Simulation summary

| crystal | space group | case | functional | remark | isotropic hyperfine constant a(²⁹Si) [MHz] | ²⁹Si anisotropic HFCC A_aniso (A∥ = A_iso + 2A_aniso) [MHz] |
|---|---|---|---|---|---|---|
| silicon | - | substitutional vanadium, charge -1, spin 1, about Td symmetry, nucleus: Si with 3 Si at 2.34 Å and 1 V at 2.45 Å, 2.45 Å from the atom with the most spin, mean of 4 alike | DD-PBE0 on HSE06 geometries | the isotropic part lacks core polarization | 42.3 | 2.25 |
| 4H-SiC | P63mc | Zn on Si's site, 4H polytype, charge -1, spin 1/2, on the hexagonal site of Si, about Cs symmetry, nucleus: Si with 4 C at 1.85 to 1.89 Å, 1.85 Å from the atom with the most spin | r2SCAN on HSE06 geometries | the isotropic part lacks core polarization | 21.5 | 0.30 |